DFT results

r2SCAN run on Pt-Ag-Cu compound Pt2AgCu4 (R3m), (11-20) slab, 6.7 Å thick film finished: surface energy = 1.7 J/m²
r2SCAN run on ScNiAlN (P4/nmm), (100) surface, 6.6 Å film finished: surface energy = 1.7 J/m²
r2SCAN run on Al3In2P4Sb (R3m), (11-20) slab, 8.2 Å thick film finished: surface energy = 0.7 J/m²
HSE06 run on BaPtSi3 (I4mm), (100) surface, 6.6 Å film (remark: doubtful: it includes the strain energy of another functional's geometry) finished: surface energy = 0.9 J/m²